| compound | space group | system | theory | remark | result |
|---|---|---|---|---|---|
| PtCuAl | Imma | - | DFT (r2SCAN) | - | density of states within about 0.2 eV of the Fermi level 0.357 states/eV per atom |
| Rb<sub>2</sub>K<sub>2</sub>CdBi<sub>2</sub> | R-3m | - | DFT (PBEsol) | - | mean electron mass 0.17 electron masses |
| ordered CrTa<sub>0.5</sub>Nb<sub>0.5</sub>C<sub>2</sub> | P2/m | - | DFT (PBEsol) | without LO-TO splitting | top optical phonon 704 cm⁻¹ |
| PbBrCl | Cmmm | - | GW (G₀W₀@PBE) | - | theoretical smallest direct gap 4.090 eV |
| hcp Lu | - | +1.5% [11-20] uniaxial strain, lateral dimensions fixed | vdW-DF2 | - | lowest optical phonon at the zone centre (negative if imaginary) 67.85 cm⁻¹ |
| BeZnPb<sub>2</sub>As<sub>4</sub> | Ama2 | - | PET-MAD-S 1.6 (machine-learned potential) | - | volume 25.0 Å³ per atom |
| PrSeCl | P4/nmm | - | DFT (r2SCAN) | - | elastic Debye temperature 234.5 K |
| Ni2OCl2 | Fddd | on the lattice of Cu2OCl2 | PBEsol+DMFT | - | largest lasting moment of a d shell in the paramagnet 1.850 μB; largest instantaneous moment of a d shell 1.889 μB |
| ordered Ba<sub>0.5</sub>Sr<sub>0.5</sub>BF<sub>5</sub> | Imm2 | - | mBJ | - | theoretical band gap 9.71 eV |
| Co<sub>4</sub>PtNi | Pmm2 | - | DFT (r2SCAN) | - | density of states within about 0.2 eV of the Fermi level 0.870 states/eV per atom; spin polarisation near the Fermi level -66.60 %; largest spin moment on one atom 2.046 μB |
| CsY5S8 | C2/m | -3.6% biaxial strain in the (001) plane, other dimensions held | DFT (PBEsol) | - | theoretical smallest direct gap 1.895 eV |
| Au<sub>3</sub>Ag<sub>7</sub> | C2/m | - | DFT (r2SCAN) | - | density of states within about 0.2 eV of the Fermi level 0.249 states/eV per atom; shear modulus (Hill average) 30.60 GPa; Young's modulus (Hill average) 84.44 GPa; Poisson's ratio (Hill average) 0.380; longitudinal speed of sound in a polycrystal 3.499 km/s; transverse speed of sound in a polycrystal 1.541 km/s |